First-principles data

Q: What does r2SCAN give for Ag7Cu3 in C2/m (at 4 GPa)?
A: The distance from silver to the furthest atom in its first coordination sphere is 2.977 Å and the change in cell volume is -3.159 %.